Calculated properties

RuPdAs (space group F-43m) by PBEsol => D(E) averaged from about 0.2 eV below to about 0.2 eV above EF 0.446 states/eV per atom, mean Fermi speed 6.448 10⁵ m/s, polycrystalline shear modulus in the Voigt-Reuss-Hill approximation 77.89 GPa, E_VRH 207.1 GPa, elastic constant C11 346.3 GPa, elastic constant C12 129.8 GPa
CoIn6Bi2 (space group P-62m) by LDA => D(E) averaged from about 0.2 eV below to about 0.2 eV above EF 0.589 states/eV per atom
Pd2CuSn4 (space group R-3m) by vdW-DF3-opt1 => D(E) averaged from about 0.2 eV below to about 0.2 eV above EF 0.379 states/eV per atom
Pd7ZnSb2As2 (space group I4/mmm), (001) surface, 14.9 Å film by r2SCAN (remark: doubtful) => D(E) averaged from about 0.2 eV below to about 0.2 eV above EF 0.450 states/eV per atom
SrMg2In6 (space group Immm) by WC => D(E) averaged from about 0.2 eV below to about 0.2 eV above EF 0.348 states/eV per atom
VSe2 (space group P63/mmc), freestanding sheet, 2 ML by rVV10 => D(E) averaged from about 0.2 eV below to about 0.2 eV above EF 0.409 states/eV per atom, spin polarization around the Fermi energy -30.19 %, maximum spin magnetic moment on a single atom 0.945 μ_B
TiMo2Al2, slab cut parallel to the (100) plane, ~10 Å thick, indexed on the ordered crystal's axes by HSE06 => D(E) averaged from about 0.2 eV below to about 0.2 eV above EF 0.416 states/eV per atom
ScRh2Si2 (space group I4/mmm), (100) surface, 5.9 Å film by r2SCAN => D(E) averaged from about 0.2 eV below to about 0.2 eV above EF 0.477 states/eV per atom
Pd3AuBi2Sb6 (space group R-3), (0001) slab, 7.4-Å-thick slab by OFR2 (remark: doubtful) => D(E) averaged from about 0.2 eV below to about 0.2 eV above EF 0.298 states/eV per atom
RuIr2NiAl4 (space group P4mm), (1 1 0) slab, 8.4-Å-thick slab by SOGGA => D(E) averaged from about 0.2 eV below to about 0.2 eV above EF 0.490 states/eV per atom
TiCoGa2, slab cut parallel to the (001) plane, ~9 Å thick, indexed on the ordered crystal's axes, outermost Ga replaced by In by r2SCAN => D(E) averaged from about 0.2 eV below to about 0.2 eV above EF 0.417 states/eV per atom
CoPtNiAl (space group R3m), (11-20) surface, 8.1 Å film by HSE06 => D(E) averaged from about 0.2 eV below to about 0.2 eV above EF 0.255 states/eV per atom, spin polarization around the Fermi energy -8.33 %, maximum spin magnetic moment on a single atom 1.943 μ_B
Nb6Ru7 (space group R-3m), (10-11) slab, 4.4-Å-thick slab by PBEsol => D(E) averaged from about 0.2 eV below to about 0.2 eV above EF 1.070 states/eV per atom
Pt4CuSn (space group C2/m) by r²SCAN+SOC => D(E) averaged from about 0.2 eV below to about 0.2 eV above EF 0.491 states/eV per atom
Zn2InAl2, (100) film, about 10 Å thick (on the ordered crystal's own axes), with Sn for the outermost In by PBEsol (remark: doubtful) => D(E) averaged from about 0.2 eV below to about 0.2 eV above EF 0.447 states/eV per atom
Pd2Cu7 (space group P-31m) by HSE06 => D(E) averaged from about 0.2 eV below to about 0.2 eV above EF 0.252 states/eV per atom